Calculated properties

crystal	symmetry	system	theory	remark	ionization potential [eV]
3C-SiC (110) surface	F4̄3m, #216	H-passivated thin film, t = 4.6 Å	HSE06@PBE	-	5.88
monoclinic Bi3 Sb1 Te6	Pm, #6	2D sheet, number of layers: 1	PBE+D3	doubtful	5.28
orthorhombic As1 In3 P1 Sb1 (010) surface	Imm2, #44	8.9 Å slab	HSE06	-	5.08
orthorhombic Ge2 N2 O1 (010) surface	Cmc2₁, #36	5.8 Å slab	PBE	-	6.41
trigonal Al3 As2 P1 (112̄0) surface	P3m1, #156	4.0 Å slab	PBE	-	5.76
trigonal Al1 As3 In2 (112̄0) surface	P3m1, #156	8.5 Å slab	PBE	-	5.07
SnGe	F-43m	(110) surface, 6.6 Å film, hydrogen-capped	PBE	-	4.67
B2 RbBr (110) surface	-	14.4 Å slab	PBE	-	4.98
Bi4 S1 Sb4 Se3 Te8	-	2D sheet	PBE	doubtful	4.07
rhombohedral ordered GaP₀.₂As₀.₈ (112̄0) surface	R3m, #160	6.0 Å slab	PBE	-	5.08
chalcopyrite AgGaS₂ (110) surface	-	8.0 Å slab	PBEsol	-	5.97
PtSTe	P3m1	(11-20) surface, 3.8 Å film	LDA	-	4.82
monoclinic ordered Hf₀.₅Ti₀.₅O₂ (010) surface	P2₁/m, #11	5.5 Å slab	HSEsol	doubtful: the cell's symmetry or starting geometry may have kept it from a lower structure	8.51
orthorhombic Br2 Cs2 I4 Sn1 (110) surface	Imm2, #44	6.9 Å slab	HSE06@PBE	-	6.46
monoclinic ordered Mg₀.₆Zn₀.₄O (100) surface	C2/m, #12	8.7 Å slab	PBEsol	-	4.18
trigonal Al1 Cu2 Ga1 O4 (112̄0) surface	P3̄m1, #164	7.4 Å slab	PBE	-	4.73